Computed values

3C-SiC [F-43m], Li on Si's site, neutral, 3 unpaired electrons / PBEsol (remark: from a small supercell, whose images affect the defect strongly) / shortest Li–C distance around Li (×3) 2.08 Å / k_stretch(Li–C) for the 3 nearest C atoms 2.9 eV/Å² / Li–C distance (4th nearest C atom) 2.09 Å / k_stretch(Li–C) for the 4th nearest C 3.3 eV/Å²